{"formula": "SiC", "sg": "Imm2", "experiment": "SiC (α, P63mc): hole mass = 1 m_e (weighted average)", "xc": "PBE", "remark": "doubtful: the gap is so narrow that the bands may be inverted", "m_h* (harmonic average over directions) [m₀]": 0.474}
{"formula": "seifertite (SiO2)", "sg": "Pbcn", "xc": "PBEsol", "m_h* (harmonic average over directions) [m₀]": 1.011}
{"formula": "LiSbO2", "sg": "P4mm, tetragonal", "case": "isolated sheet, 2L", "xc": "rVV10", "m_h* (harmonic average over directions) [m₀]": 0.725}
{"formula": "Na3LiNb4O12", "sg": "C2", "xc": "PBEsol", "remark": "doubtful", "m_h* (harmonic average over directions) [m₀]": 2.944}
{"formula": "Sc4AlInN6", "sg": "Cmmm", "xc": "WC", "remark": "doubtful", "m_h* (harmonic average over directions) [m₀]": 0.364}
{"formula": "WSSe", "sg": "R3m, rhombohedral", "xc": "LAK", "m_h* (harmonic average over directions) [m₀]": 0.636}
{"formula": "Zn3STe2", "sg": "C222, orthorhombic", "xc": "PBEsol", "m_h* (harmonic average over directions) [m₀]": 0.225}
{"formula": "HfGeSi2N4O2", "sg": "P1", "xc": "PBE", "m_h* (harmonic average over directions) [m₀]": 1.554, "ΔE_mix vs. Cm GeSiN2O and Cm HfSiN2O [meV atom⁻¹]": 25.99}
{"formula": "Cu2In2STe3", "sg": "C2, monoclinic", "xc": "r2SCAN", "m_h* (harmonic average over directions) [m₀]": 0.338}
{"formula": "Y4O4TeSe", "sg": "Cmmm, orthorhombic", "xc": "LAK", "m_h* (harmonic average over directions) [m₀]": 0.598}
{"formula": "ordered CdI1.5Cl0.5", "sg": "R-3m, rhombohedral", "case": "isolated sheet, 2L", "xc": "PBE+D3(BJ)", "remark": "doubtful", "m_h* (harmonic average over directions) [m₀]": 0.590}
{"formula": "MgZn2O3", "sg": "Cmc21, orthorhombic", "xc": "PBEsol+U", "m_h* (harmonic average over directions) [m₀]": 0.769}
{"formula": "CdZnSiO4", "sg": "Imma, orthorhombic", "xc": "r2SCAN", "m_h* (harmonic average over directions) [m₀]": 1.062}
{"formula": "SnPtS2Se2", "sg": "Pm, monoclinic", "case": "isolated sheet, 3L", "xc": "PBE+D3(BJ)", "m_h* (harmonic average over directions) [m₀]": 0.543}
{"formula": "Cs2HF", "sg": "R-3m, rhombohedral", "xc": "PBEsol+D3(BJ)", "remark": "doubtful", "m_h* (harmonic average over directions) [m₀]": 5.624}
{"formula": "Ca2ScVO6", "sg": "I4/m, tetragonal", "xc": "PBEsol", "remark": "doubtful", "m_h* (harmonic average over directions) [m₀]": 0.717}